compound & symmetry & theory & result \\
\hline
C$_6$H$_8$ClNO$_3$ & P2$_1$/c, #14 & r2SCAN+rVV10 & 2p orbital population per C atom (occupied states) 2.6; centroid of the occupied C 2p PDOS (E$_{VBM}$ = 0) -4.98 eV; 1s orbital population per H atom (occupied states) 0.6; centroid of the occupied H 1s PDOS (E$_{VBM}$ = 0) -6.05 eV; 2p orbital population per O atom (occupied states) 4.8; centroid of the occupied O 2p PDOS (E$_{VBM}$ = 0) -3.41 eV \\
Na2UTi2Te6 & C2/m & hybrid DFT (HSE06) & calculated min. direct gap 1.31 eV \\